1. amorphous multicomponent oxide with In, Ga and Zn cations in a mole ratio of 5:1:3, O atom (bonded to 2 In, 1 Ga and 1 Zn; 3.11 Å from the defect) at an O vacancy (charge +2; the missing O was bonded to 2 In and 1 Ga; nearest metals In at 1.4 Å, In at 2.5 Å, Zn at 2.9 Å, Ga at 3.0 Å and Zn at 3.3 Å): LAK on r2SCAN geometries (remark: such values missed their lab check; a learned potential made the glass; includes a lasting rearrangement of the glass; the sign means little, as η is near 1) nuclear quadrupole coupling constant C_Q of ¹⁷O -3.62 MHz
2. In-Ga-O in the amorphous phase (In:Ga at. ratio 1:2), Ga atom (neighbours O at 1.87, 1.88, 1.92, 1.97 and 2.06 Å; nearest metal Ga at 2.87 Å; 2.35 Å from the defect) at interstitial H (charge +1; as a hydroxyl; nearest metals Ga at 2.3 Å, Ga at 2.4 Å, In at 2.8 Å, Ga at 3.0 Å and Ga at 3.0 Å): r2SCAN ΔSCF (remark: not checked against measurements; a learned potential made the glass; without the cell's charged background, about 0.2 eV higher per unit of positive charge) Ga 2p core-level binding energy shift relative to the Ga average in the defect-free film 0.30 eV
3. elementary step *SiHCl$_{3}$ → *SiCl$_{3}$ + *H on Si-terminated C54-TiSi$_{2}$(111) in the presence of 1.7 preadsorbed C$_{6}$H$_{6}$ per nm², simulation cell of 1.82 nm² in the surface plane: RPBE//rev-vdW-DF2 (remark: any barrier to entering the layer is left out; no saddle, as the path falls straight to the products) apparent activation energy along the proposed path, relative to the reactant in the gas phase 0.41 eV
4. gaseous ScCl2(NHtBu), name: (tert-butylamido)dichloroscandium: ωB97M-V//ωB97X-D3(BJ) N 2p character of the vertically ionized orbital 70 %, Sc 3d character of the vertically ionized orbital 12 %, C 2p character of the vertically ionized orbital 11 %, weight of the vertical-ionisation hole orbital outside the span of the occupied free-atom shells 4 %, RMS radius of the vertically ionized orbital 1.5 Å